Simulation summary

Crystal  Symmetry  System  Theory  Remark  Lowest zone-centre optic mode frequency (negative when imaginary) [cm^-1]
YPd6Sb  P4/mmm, tetragonal  -  PET-MAD-S 1.6 (machine-learned potential)  -  68.53
C6H2B2Cl2O4  P-1, triclinic  at 6 GPa  r2SCAN+D3(BJ)  -  109.6
FeCoNi3  R3m  -  MEAM (force field)  -  84.14
Co4FeVS8  R3m, rhombohedral  -  PET-OMat-S (machine-learned potential)  -  158.3
Cu3Ag  Pmm2, orthorhombic  -  SevenNet-l3i5 (machine-learned potential)  -  81.13
Y2MnNi4As3  P-4m2  -  PBEsol  -  83.05
MnCrP2  P63/mmc  -  PET-OMat-S (machine-learned potential)  -  139.9
MgLaScO4  Aem2, orthorhombic  -  MACE-MPA-0 (machine-learned potential)  -  -189.2
Ti5Sb  Cmmm, orthorhombic  -  MACE-MPA-0 (machine-learned potential)  doubtful: it relaxed to a cell whose proportions differ from the given one's by over 8%  90.55
Rb2NaFeBr6  Fm-3m, cubic  -  PET-OMat-S (machine-learned potential)  not the ground state  -26.50
CuInSnSe4  Imma  -  MACE-MPA-0 (machine-learned potential)  -  30.22
Cd2ScBiO6  R3, rhombohedral  -  SevenNet-0 (machine-learned potential)  -  77.48
Co3Ni5  Pmm2, orthorhombic  -  SevenNet-0 (machine-learned potential)  -  91.77
Hg2Zn3STe4  R3m, rhombohedral  -  Stillinger-Weber (force field)  -  26.44
C10H4Cl5NO2S  P-1, triclinic  -3% strain along the [001] axis, no transverse cell relaxation  HSE06+D3(BJ)  -  32.40
Hf2Ir2Zn  P4/mbm  -  PET-OMat-S (machine-learned potential)  -  -62.57
HfReS2Se2  P-3m1, trigonal  -  rVV10  -  26.46
C5H3ClN2O2  P1, triclinic  at 4 GPa  r2SCAN+D3(BJ)  -  80.49
LuMoO4  I4_1/amd, tetragonal  -  MACE-MPA-0 (machine-learned potential)  -  -32.80
BeSnPAs  Cc  -  HSE06  -  94.08
PtPdNi5  Imm2, orthorhombic  -  PET-OMat-S (machine-learned potential)  -  76.08
CaY2GaO  P4/mmm, tetragonal  -  PBEsol  -  104.9
Ag7Cu  P4/mmm, tetragonal  -  MACE-MPA-0 (machine-learned potential)  -  40.93
RuPt4Ni3  I4/mmm, tetragonal  -  PBEsol  -  85.71